DFT results

## Rb₂SnH₆ (space group P-3m1, #164)
PBEsol results
C13: 9.29 GPa
C33: 26.93 GPa
C44: 11.82 GPa
polycrystalline Poisson's ratio ν (Hill average): 0.224
polycrystalline longitudinal sound velocity: 3.140 km s⁻¹
isotropic aggregate VS: 1.874 km s⁻¹

## SrAg₂S₂ (space group P-3m1, #164)
LDA results
C13: 51.47 GPa
C33: 113.0 GPa
C44: 21.01 GPa
polycrystalline Poisson's ratio ν (Hill average): 0.339
polycrystalline longitudinal sound velocity: 4.311 km s⁻¹
isotropic aggregate VS: 2.130 km s⁻¹

## Li2CaPbBr6 (space group R3)
PBEsol results
C13: 15.47 GPa
C33: 30.48 GPa
C44: 10.80 GPa
polycrystalline Poisson's ratio ν (Hill average): 0.315
polycrystalline longitudinal sound velocity: 2.816 km s⁻¹
isotropic aggregate VS: 1.463 km s⁻¹

## AgMn₂AlO₄ (space group I-42m, #121)
PBEsol results
remark: not the ground state
C13: 115.8 GPa
C33: 127.7 GPa
C44: 24.42 GPa
max. Γ phonon freq. (computed cell): 697.7 1/cm
highest spin moment of any atom: 4.079 μ_B
polycrystalline Poisson's ratio ν (Hill average): 0.444

## Ti₂GaN (space group R-3m, #166)
HSE06 results
C13: 94.80 GPa
C33: 314.8 GPa
C44: 98.09 GPa
polycrystalline Poisson's ratio ν (Hill average): 0.234
polycrystalline longitudinal sound velocity: 7.460 km s⁻¹
isotropic aggregate VS: 4.396 km s⁻¹

## MgCdZn₂O₄ (space group R3m, #160)
PBEsol results
C13: 95.36 GPa
C33: 198.5 GPa
C44: 23.14 GPa
polycrystalline Poisson's ratio ν (Hill average): 0.386
polycrystalline longitudinal sound velocity: 5.536 km s⁻¹
isotropic aggregate VS: 2.389 km s⁻¹

## PdRh₂Zn (space group I-4m2, #119)
PBEsol results
C13: 178.6 GPa
C33: 315.8 GPa
C44: 116.9 GPa
intraband plasma frequency ωp (E ∥ c): 2.464 eV
orientation-averaged ρλ product: 12.21 10⁻¹⁶ Ω m²
in-plane ρ0 × λ (⊥ c): 9.954 10⁻¹⁶ Ω m²

## WRu₂Ni (space group P4/mmm, #123)
optB86b-vdW results
C13: 252.9 GPa
C33: 432.0 GPa
C44: 199.7 GPa
polycrystalline Poisson's ratio ν (Hill average): 0.284
polycrystalline longitudinal sound velocity: 6.076 km s⁻¹
isotropic aggregate VS: 3.336 km s⁻¹

## Sr₂SnSe₃ (space group P-3m1, #164)
PBEsol results
C13: 36.81 GPa
C33: 75.45 GPa
C44: 40.45 GPa
polycrystalline Poisson's ratio ν (Hill average): 0.258
polycrystalline longitudinal sound velocity: 4.110 km s⁻¹
isotropic aggregate VS: 2.346 km s⁻¹

## NbVMo (space group P3m1)
PBEsol results
C13: 185.6 GPa
C33: 255.6 GPa
C44: 81.17 GPa
orientationally averaged unscreened plasma frequency: 6.982 eV
Drude plasma frequency for light polarized in the basal plane: 6.989 eV
intraband plasma frequency ωp (E ∥ c): 6.970 eV

## MgGa₂SnN₄ (space group I-42m, #121)
r2SCAN results
C13: 131.6 GPa
C33: 236.0 GPa
C44: 122.8 GPa
polycrystalline Poisson's ratio ν (Hill average): 0.281
polycrystalline longitudinal sound velocity: 7.015 km s⁻¹
isotropic aggregate VS: 3.873 km s⁻¹

## CdB₂SiO₆ (space group R-3, #148)
PBEsol results
C13: 100.1 GPa
C33: 188.8 GPa
C44: 49.58 GPa
polycrystalline Poisson's ratio ν (Hill average): 0.295
polycrystalline longitudinal sound velocity: 7.743 km s⁻¹
isotropic aggregate VS: 4.173 km s⁻¹